First-principles data

HSE06 run on hexagonal tantalum gallium carbide (Ta3GaC2) [No. 194], neutral Va_Ga, pure-element reservoirs, 48-atom supercell (remark: doubtful: it includes the strain energy of another functional's geometry) finished: ΔEf = 3.2 eV
r2SCAN run on ZrGe [Pnma], (001) surface, 10.7 Å film finished: vacuum work function = 3.8 eV
HSE06 run on chalcopyrite CuAlSe2 [I-42d], Sc substituting for Cu, 1 in 8 (remark: doubtful: the moment doesn't fit the electron count, so bands are partly filled on this k-mesh) finished: calculated maximum bandgap in the neighbourhood of the Fermi energy = 1.833 eV, calculated energy gap between occupied and unoccupied states = 0.000 eV, net μ_spin per cell = 1.5 Bohr magnetons, maximum local spin moment = 0.717 Bohr magnetons [experiment: undoped CuAlSe2 (chalcopyrite, I-42d): band gap 2.65 eV (110 K, direct)]
LDA run on orthorhombic NiGe (001) surface [No. 62], 11.5 Å thick film finished: N(E) within ~0.2 eV of EF = 0.464 states/eV per atom
r2SCAN run on tetragonal francium indium oxide (FrInO2) [No. 122] finished: calculated VBM–CBM gap = 2.2 eV
r2SCAN run on Rh3NiAl4 [P4/mmm] finished: length of lattice vector a = 2.970 Å, lattice constant c = 11.67 Å
PBEsol run on rhombohedral strontium platinum nickel oxide (Sr2PtNiO6) [No. 148], Ba_Sr, site fraction 1/6 finished: length of lattice vector a = 5.567 Å, lattice constant c = 13.17 Å, doped-site bond distance d_avg, averaged over the 9 nearest neighbours = 2.745 Å, volumetric strain based on volume per atom = 1.956 %
PBEsol run on tetragonal copper zinc chromium sulfide (CuZnCr4S8) [No. 119], neutral S_Cr, pure-element reservoirs, 28-atom supercell finished: ΔEf = 2.8 eV